amorphous Hf2Si2O5N2, reaction Si-N + H2 → Si-H + H-N of one molecule with one Si-N bond, at one 1.69 Å bond picked as typical, with the attacked Si bonded to 2 O and 2 N, and the leaving N to 3 Si at angles of 120° and 151° to the bond
functional: transition-state theory on r²SCAN+rVV10
remark: not checked against measurements; a learned potential made the glass; other bonds change too; the attacked bond doesn't fully break; no tunnelling or back reaction
log10 of the prefactor in s⁻¹ (including the zero-point term, 25 °C): 11.1
log10 of the prefactor in s⁻¹ (including the zero-point term, 400 °C): 11.1
log10 of the prefactor in s⁻¹ (including the zero-point term, 900 °C): 11.0

Si36O75H6 model of amorphous SiO2 with a 1:6 OH-to-Si ratio, reaction Si-OH + CH3OH → Si-OCH3 + H2O of one molecule with one Si-OH bond, one site selected for low TS energy, d(Si–O) = 1.61 Å, ∠Si–O–H = 120°, attacked Si with 4 O neighbors, leaving O with 1 H and 1 Si
functional: transition-state theory on r²SCAN+rVV10
remark: not checked against measurements; the glass is a bond-switching model; no tunnelling or back reaction
log10 of the prefactor in s⁻¹ (including the zero-point term, 900 °C): 13.4

amorphous Si40C44H60 (SiC:H, [H] = 42 at.%), reaction Si-CH3 + H2S → Si-SH + CH4 of one molecule with one Si-CH3 bond, d(Si–C) = 1.89 Å, bond selected for a low-lying product, attacked Si 4-fold coordinated by C, leaving C bonded to 3 H and 1 Si, angles 104°, 109°, 122° to the bond
functional: transition-state theory on r²SCAN+rVV10
remark: not checked against measurements; the glass is a bond-switching model; the highest of 2 saddles; no tunnelling or back reaction
log10 of the prefactor in s⁻¹ (including the zero-point term, 25 °C): 13.5
log10 of the rate constant in s⁻¹ (once the molecule is beside the bond, 400 °C): -2.3
log10 of the rate per bond in s⁻¹ (in equilibrium with the gas at 1 bar, 400 °C): -9.7
log10 of the prefactor in s⁻¹ (including the zero-point term, 400 °C): 12.8
log10 of the rate constant in s⁻¹ (once the molecule is beside the bond, 900 °C): 3.9
log10 of the rate per bond in s⁻¹ (in equilibrium with the gas at 1 bar, 900 °C): -3.1

amorphous SiBCN with 8% H (modelled as Si28B24N54C8H10), reaction B-N + CH3OH → B-OCH3 + H-N of one molecule with one B-N bond, at one 1.43 Å bond picked as typical, with the attacked B bonded to 2 N and 1 C, and the leaving N to 2 B and 1 Si at angles of 107° and 120° to the bond
functional: transition-state theory on r²SCAN+rVV10
remark: not checked against measurements; the glass is a bond-switching model; other bonds change too; the highest of 2 saddles; the H passes by way of another atom; the attacked bond doesn't fully break; no tunnelling or back reaction
log10 of the prefactor in s⁻¹ (including the zero-point term, 25 °C): 11.8
log10 of the prefactor in s⁻¹ (including the zero-point term, 400 °C): 10.9
log10 of the prefactor in s⁻¹ (including the zero-point term, 900 °C): 10.7

normal-density SiO2 continuous random network generated by bond switching, reaction Si-O + HBr → Si-Br + H-O of one molecule with one Si-O bond, single 1.62 Å bond picked for low TS energy, attacked Si 4-fold coordinated by O, leaving O 2-fold coordinated by Si, bond angle at that O 122°
functional: transition-state theory on r²SCAN+rVV10
remark: not checked against measurements; the glass is a bond-switching model; rough, as the saddle's unstable mode wasn't resolved; the attacked bond doesn't fully break; no tunnelling or back reaction
log10 of the prefactor in s⁻¹ (including the zero-point term, 25 °C): 12.4
log10 of the rate constant in s⁻¹ (once the molecule is beside the bond, 400 °C): 8.9
log10 of the rate per bond in s⁻¹ (in equilibrium with the gas at 1 bar, 400 °C): 0.1
log10 of the prefactor in s⁻¹ (including the zero-point term, 400 °C): 12.2
log10 of the rate constant in s⁻¹ (once the molecule is beside the bond, 900 °C): 10.2
log10 of the rate per bond in s⁻¹ (in equilibrium with the gas at 1 bar, 900 °C): 2.2

amorphous TeO2, reaction Te-O + NH3 → Te-NH2 + H-O of one molecule with one Te-O bond, at one 2.12 Å bond picked for a low product, with the attacked Te bonded to 4 O, and the leaving O to 2 Te at an angle of 141° to the bond
functional: transition-state theory on r²SCAN+rVV10
remark: not checked against measurements; a learned potential made the glass; other bonds change too; the highest of 2 saddles; rough, as the saddle's unstable mode wasn't resolved; no tunnelling or back reaction
log10 of the prefactor in s⁻¹ (including the zero-point term, 25 °C): 12.7
log10 of the rate constant in s⁻¹ (once the molecule is beside the bond, 400 °C): 12.3
log10 of the rate per bond in s⁻¹ (in equilibrium with the gas at 1 bar, 400 °C): -5.8
log10 of the prefactor in s⁻¹ (including the zero-point term, 400 °C): 12.7
log10 of the rate constant in s⁻¹ (once the molecule is beside the bond, 900 °C): 12.5
log10 of the rate per bond in s⁻¹ (in equilibrium with the gas at 1 bar, 900 °C): -1.3

borosilicate glass with four B to 15 Si (modelled as Si30B8O72), reaction B-O + HCl → B-Cl + H-O of one molecule with one B-O bond, at one 1.36 Å bond picked as typical, with the attacked B bonded to 3 O, and the leaving O to 1 B and 1 Si at an angle of 149° to the bond
functional: transition-state theory on r²SCAN+rVV10
remark: not checked against measurements; the glass is a bond-switching model; the attacked bond doesn't fully break; no tunnelling or back reaction
log10 of the prefactor in s⁻¹ (including the zero-point term, 25 °C): 12.7
log10 of the rate constant in s⁻¹ (once the molecule is beside the bond, 400 °C): 4.0
log10 of the rate per bond in s⁻¹ (in equilibrium with the gas at 1 bar, 400 °C): -1.2
log10 of the prefactor in s⁻¹ (including the zero-point term, 400 °C): 12.3
log10 of the rate constant in s⁻¹ (once the molecule is beside the bond, 900 °C): 7.4
log10 of the rate per bond in s⁻¹ (in equilibrium with the gas at 1 bar, 900 °C): 1.6

a-SrTiO3, reaction Ti-O + NH3 → Ti-NH2 + H-O of one molecule with one Ti-O bond, at one 1.98 Å bond picked for a low transition state and for a low product, with the attacked Ti bonded to 5 O, and the leaving O to 3 Ti and 1 Sr at angles of 96°, 107° and 156° to the bond
functional: transition-state theory on r²SCAN+rVV10
remark: not checked against measurements; a learned potential made the glass; other bonds change too; the attacked bond doesn't fully break; no tunnelling or back reaction
log10 of the prefactor in s⁻¹ (including the zero-point term, 25 °C): 15.1
log10 of the prefactor in s⁻¹ (including the zero-point term, 400 °C): 14.0
log10 of the prefactor in s⁻¹ (including the zero-point term, 900 °C): 13.8

a-Zn2SiO4, reaction Zn-O + CH3OH → Zn-OCH3 + H-O of one molecule with one Zn-O bond, one 1.94 Å bond, chosen for its low-lying saddle point, between the attacked Zn (bonded to 4 O) and the leaving O (bonded to 1 Si and 2 Zn, at 91° and 164° to the bond)
functional: transition-state theory on r²SCAN+rVV10
remark: not checked against measurements; a learned potential made the glass; other bonds change too; includes the molecule's move from another atom, where it may react more easily; rough, as the saddle's unstable mode wasn't resolved; the attacked bond doesn't fully break; no tunnelling or back reaction
log10 of the prefactor in s⁻¹ (including the zero-point term, 25 °C): 14.0
log10 of the prefactor in s⁻¹ (including the zero-point term, 400 °C): 13.1
log10 of the prefactor in s⁻¹ (including the zero-point term, 900 °C): 12.8

a-Si:H (10% H, H12Si108 cell), reaction Si-Si + H2S → Si-SH + H-Si of one molecule with one Si-Si bond, selected typical bond: 2.41 Å, target Si coordination: 4 Si, leaving Si coordination: 4 Si, angles to the bond at the leaving atom: 90°, 107°, 118°
functional: transition-state theory on r²SCAN+rVV10
remark: not checked against measurements; a learned potential made the glass; no tunnelling or back reaction
log10 of the prefactor in s⁻¹ (including the zero-point term, 25 °C): 14.2
log10 of the rate constant in s⁻¹ (once the molecule is beside the bond, 400 °C): 4.3
log10 of the prefactor in s⁻¹ (including the zero-point term, 400 °C): 13.4
log10 of the rate constant in s⁻¹ (once the molecule is beside the bond, 900 °C): 7.9
log10 of the prefactor in s⁻¹ (including the zero-point term, 900 °C): 13.2

Si-rich hydrogenated amorphous silicon nitride (a-SiN:H, 13 at.% H, Si52N56H16 supercell), reaction Si-N + HCl → Si-Cl + H-N of one molecule with one Si-N bond, representative scissile bond of 1.71 Å, attacked Si center 4-fold coordinated by N, departing N 3-fold by Si, angled 105° and 117° from that bond
functional: transition-state theory on r²SCAN+rVV10
remark: not checked against measurements; the glass is a bond-switching model; the attacked bond doesn't fully break; no tunnelling or back reaction
log10 of the prefactor in s⁻¹ (including the zero-point term, 25 °C): 13.1
log10 of the rate constant in s⁻¹ (once the molecule is beside the bond, 400 °C): -4.8
log10 of the rate per bond in s⁻¹ (in equilibrium with the gas at 1 bar, 400 °C): -11.8
log10 of the prefactor in s⁻¹ (including the zero-point term, 400 °C): 12.6
log10 of the rate constant in s⁻¹ (once the molecule is beside the bond, 900 °C): 2.5
log10 of the rate per bond in s⁻¹ (in equilibrium with the gas at 1 bar, 900 °C): -4.5

a-TiSi2O6, reaction Si-O + H2O → Si-OH + H-O of one molecule with one Si-O bond, attack on Si bonded to 4 O, cleaving one typical 1.61 Å bond to O that bridges 2 Si at 155°
functional: transition-state theory on r²SCAN+rVV10
remark: not checked against measurements; a learned potential made the glass; other bonds change too; includes the molecule's move from another atom, where it may react more easily; no tunnelling or back reaction
log10 of the prefactor in s⁻¹ (including the zero-point term, 25 °C): 13.8
log10 of the prefactor in s⁻¹ (including the zero-point term, 400 °C): 12.8
log10 of the prefactor in s⁻¹ (including the zero-point term, 900 °C): 12.5

a-La2Hf2O7, reaction Hf-O + H2 → Hf-H + H-O of one molecule with one Hf-O bond, for one 1.98 Å Hf–O bond chosen for a low-energy transition state, attacked Hf bonded to 6 O, leaving O bonded to 1 Hf and 2 La at 106° and 128° to that bond
functional: transition-state theory on r²SCAN+rVV10
remark: not checked against measurements; a learned potential made the glass; other bonds change too; rough, as the saddle's unstable mode wasn't resolved; the attacked bond doesn't fully break; no tunnelling or back reaction
log10 of the prefactor in s⁻¹ (including the zero-point term, 25 °C): 12.8
log10 of the prefactor in s⁻¹ (including the zero-point term, 400 °C): 12.5
log10 of the prefactor in s⁻¹ (including the zero-point term, 900 °C): 12.3

amorphous GeSe2, reaction Se-Se + HBr → Se-Br + H-Se of one molecule with one Se-Se bond, at one 2.34 Å bond picked for a low transition state and for a low product, with the attacked Se bonded to 1 Se and 1 Ge, and the leaving Se to 1 Se and 1 Ge at an angle of 101° to the bond
functional: transition-state theory on r²SCAN+rVV10
remark: not checked against measurements; a learned potential made the glass; other bonds change too; the highest of 2 saddles; no tunnelling or back reaction
log10 of the prefactor in s⁻¹ (including the zero-point term, 25 °C): 13.3
log10 of the rate constant in s⁻¹ (once the molecule is beside the bond, 400 °C): 4.7
log10 of the prefactor in s⁻¹ (including the zero-point term, 400 °C): 13.2
log10 of the rate constant in s⁻¹ (once the molecule is beside the bond, 900 °C): 8.3
log10 of the prefactor in s⁻¹ (including the zero-point term, 900 °C): 13.2

a-GeS2, reaction Ge-S + H2 → Ge-H + H-S of one molecule with one Ge-S bond, one scissile bond of 2.33 Å selected for a low-lying transition state, with 4 S around the target Ge and 3 Ge around the leaving S, whose other bonds are at 76° and 81° to it
functional: transition-state theory on r²SCAN+rVV10
remark: not checked against measurements; a learned potential made the glass; a higher saddle may lie on the way; no tunnelling or back reaction
log10 of the prefactor in s⁻¹ (including the zero-point term, 25 °C): 9.8
log10 of the rate constant in s⁻¹ (once the molecule is beside the bond, 400 °C): 5.1
log10 of the rate per bond in s⁻¹ (in equilibrium with the gas at 1 bar, 400 °C): 1.9
log10 of the prefactor in s⁻¹ (including the zero-point term, 400 °C): 9.8
log10 of the rate constant in s⁻¹ (once the molecule is beside the bond, 900 °C): 7.0
log10 of the rate per bond in s⁻¹ (in equilibrium with the gas at 1 bar, 900 °C): 4.0

a-SiOCN (11 at.% H, Si40O40N18C10H14 supercell), reaction Si-N + CH3OH → Si-OCH3 + H-N of one molecule with one Si-N bond, reaction at one 1.75 Å bond selected for a low product state, where the attacked Si has 2 O and 2 N ligands and the departing N binds 3 Si at 125° and 126° to that bond
functional: transition-state theory on r²SCAN+rVV10
remark: not checked against measurements; the glass is a bond-switching model; no tunnelling or back reaction
log10 of the prefactor in s⁻¹ (including the zero-point term, 25 °C): 13.5
log10 of the rate constant in s⁻¹ (once the molecule is beside the bond, 400 °C): 0.4
log10 of the rate per bond in s⁻¹ (in equilibrium with the gas at 1 bar, 400 °C): -1.6
log10 of the prefactor in s⁻¹ (including the zero-point term, 400 °C): 12.4
log10 of the rate constant in s⁻¹ (once the molecule is beside the bond, 900 °C): 5.2
log10 of the rate per bond in s⁻¹ (in equilibrium with the gas at 1 bar, 900 °C): 1.1